DFT results

When AuV (space group No. 12) is calculated with r2SCAN with spin–orbit coupling, the orbital moments (spins along [1 0 −0.28], V) is -0.011 μB, the orbital moments (spins along [1 0 −0.28], Au) is 0.001 μB, the orbital moments (spins along [1 0 0.83], V) is 0.001 μB and the orbital moments (spins along [1 0 0.83], Au) is 0.002 μB.
When SrCaAu (space group I4mm) is calculated with r2SCAN meta-GGA, the field gradient Vzz (Au) is -1.05 ×10²¹ V/m², the field gradient's asymmetry (Au) is 0.00, the quadrupole coupling size (Au) is 13.9 MHz and the highest NQR line (Au) is 6.96 MHz.
When CuCe2S4 (space group No. 11) is calculated with r2SCAN meta-GGA, the mean Bader charge (Ce) is 1.89 e, the mean Bader charge (Cu) is 0.49 e and the mean Bader charge (S) is -1.07 e.
We ran r2SCAN+rVV10 with HSE06 band edges on the TiAl(101)/orthorhombic perovskite-type YAlO3(010) interface and found that its electron barrier is 3.30 eV.
When InMnCuSe3 (space group No. 8) is calculated with r2SCAN+rVV10, the rms displacement along one axis at 298 K (Cu) is 0.146 Å, the rms displacement along one axis at 298 K (Mn) is 0.128 Å, the rms displacement along one axis at 298 K (In) is 0.120 Å and the rms displacement along one axis at 298 K (Se) is 0.116 Å.
We ran r2SCAN meta-GGA on ZnBaB2O5 (space group No. 5) and found that its rms displacement along one axis at 298 K (Ba) is 0.100 Å, its rms displacement along one axis at 298 K (Zn) is 0.111 Å, its rms displacement along one axis at 298 K (B) is 0.096 Å and its rms displacement along one axis at 298 K (O) is 0.114 Å.
We ran HSE06 hybrid DFT on Zn3Li4NaF12 (space group No. 204) and found that its sizes of the largest moments within atomic spheres (Zn) is 0.11 μB.
We ran r2SCAN meta-GGA on AuBaGe (space group No. 194) and found that its daylight through a 10 nm film is 36 %.
When the 193Ir Mössbauer parameters of IrMoSi (space group No. 62) is calculated with r2SCAN meta-GGA, the quadrupole splitting (Ir) is -0.21 mm/s, the field gradient Vzz (Ir) is -1.29 ×10²¹ V/m² and the field gradient's asymmetry (Ir) is 0.58.
We ran r2SCAN meta-GGA on Pt2RuCr (space group No. 123) and found that its field gradient Vzz (Ru) is -1.46 ×10²¹ V/m².
We ran r2SCAN meta-GGA on ZnCu2SiTe2Se2 (space group No. 5) and found that its rms displacement at 298 K (Se, a) is 0.093 Å, its rms displacement at 298 K (Se, b) is 0.097 Å and its rms displacement at 298 K (Se, c) is 0.097 Å.
When PbBAsO5 (space group No. 144) (at 300 kelvin) is calculated with r2SCAN meta-GGA, the four phonon percent of heat carrying phonons scattering is 8 and the tunnelling percent of conductivity is 32.
When Cd2CeK3O6 (space group No. 12) is calculated with r2SCAN meta-GGA, the nearest neighbours (Ce–O) is 2.24 Å, the nearest neighbours (Cd–O) is 2.27 Å and the nearest neighbours (K–O) is 2.72 Å.
When LiYbO2 (space group I41/amd) is calculated with r2SCAN and PBEsol+U, the static permittivity is 23.
Experimentally, C on Si has a Schottky barrier for holes of 0.45 eV (298 K, mechanically exfoliated graphene contact, p-type Si, approximate) and a Schottky barrier for electrons of 0.52 eV (single crystal, graphene contact on flat n-type Si, zero bias, ideality factor 3.9, interfacial insulating layer likely, Richardson plot). We ran r2SCAN+rVV10 with HSE06 band edges on the Si(111) (Fd-3m)/C(111) (Fd-3m) heterojunction and found that its valence offset (film less substrate) is 1.04 eV and its conduction offset (film less substrate) is -3.14 eV.
When VMg2SrF8 (space group No. 65) is calculated with r2SCAN with spin–orbit coupling, the magnetic anisotropy constant is 0.021 MJ/m³ and the magnetic anisotropy energy is 0.021 meV per magnetic atom.
We ran r2SCAN meta-GGA on CuAsO2 (space group C2) and found that its switching barrier upper bound is 69.3 meV/atom, its polar well depth upper bound is 69.3 meV/atom and its ideal switching field upper bound is 27.2 MV/cm.
We ran r2SCAN shifted to the HSE06 gap on KAg2PtF8 (space group P-1) and found that its direct absorption at 589 nm is 7.1 per μm.
When zirconium-site vanadium in Zr3Ca2O8 (space group No. 12) (Wyckoff position 4h (0, 0.26, 0.5)) is calculated with r2SCAN with HSE06 band edges, the zero phonon line (hole capture at charge 0) is 2.88 eV, the relaxation energy (hole capture at charge 0) is 1.10 eV, the mean phonon energy (hole capture at charge 0) is 68 meV, the lower bound on the Huang Rhys factor (hole capture at charge 0) is 16.1, the classical barrier to nonradiative capture (hole capture at charge 0) is 0.72 eV and the emission peak if radiative (hole capture at charge 0) is 1.78 eV.
We ran HSE06 with spin–orbit coupling on Ca5Te4S (space group Immm) and found that its undoped Seebeck coefficient with scattering by density of states (900 K) is 236 μV/K.
When Pt2Fe3 (space group No. 139) is calculated with r2SCAN meta-GGA, the field gradient Vzz (Pt) is 7.09 ×10²¹ V/m² and the field gradient's asymmetry (Pt) is 0.00.
We ran HSE06 hybrid DFT on a pair made of oxygen-site carbon and hafnium-site barium in baddeleyite-type hafnium oxide (remark: Ba_Hf–C_O(-2) is lower with its parts further apart) and found that its metastable transition level above valence band (-2/-3) is 4.90 eV and its metastable transition level below conduction band (-2/-3) is 0.82 eV.
We ran r2SCAN meta-GGA on InIrCe (space group No. 189) and found that its field gradient Vzz (In) is 3.36 ×10²¹ V/m², its field gradient's asymmetry (In) is 0.02, its quadrupole coupling size (In) is 62.8 MHz and its highest NQR line (In) is 10.5 MHz.
We ran r2SCAN+rVV10 with HSE06 band edges on a beryllium self-interstitial in BeZnTe2 (space group No. 31) (in the growth limit that most favours this defect) and found that its formation energy with Fermi level at valence band top (charge +1) is 1.60 eV, its formation energy with Fermi level at valence band top (charge 0) is 2.53 eV and its formation energy with Fermi level at valence band top (charge -1) is 5.31 eV.
We ran r2SCAN meta-GGA on the 197Au Mössbauer parameters of AuCoFe2N (space group No. 123) and found that its quadrupole splitting (Au) is -0.37 mm/s, its field gradient Vzz (Au) is -3.48 ×10²¹ V/m² and its field gradient's asymmetry (Au) is 0.00.
We ran r2SCAN meta-GGA on K2NiF4-type Ba2RuO4 (space group I4/mmm) and found that its Curie temperature is 120 K, its mean field temperature is 415 K and its magnon bandwidth is 368 meV.
When CuYOS (space group No. 129) is calculated with r2SCAN with spin–orbit coupling, the undoped carriers of each sign (900 K) is 6.6e+14 per cm³.
When AuCoTa (space group No. 107) is calculated with r2SCAN with spin–orbit coupling, the magnetic anisotropy constant is 0.77 MJ/m³ and the magnetic anisotropy energy is 0.22 meV per magnetic atom.
When Bi4FeS7 (space group C2/m) is calculated with r2SCAN meta-GGA, the cohesive energy is 3.29 eV/atom.
When the 197Au Mössbauer parameters of Au3Ag7Sb (space group No. 156) is calculated with r2SCAN meta-GGA, the quadrupole splitting (Au) is 1.40 mm/s, the field gradient Vzz (Au) is 12.2 ×10²¹ V/m² and the field gradient's asymmetry (Au) is 0.74.
When LiTlO (space group Pmmn) is calculated with r2SCAN+rVV10 shifted to the HSE06 gap, the direct absorption at 589 nm is 15 per μm.
We ran r2SCAN with spin–orbit coupling on Al3MnHf3Ge2 (space group No. 189) and found that its magnetic anisotropy constant is 0.30 MJ/m³ and its magnetic anisotropy energy is 0.28 meV per magnetic atom.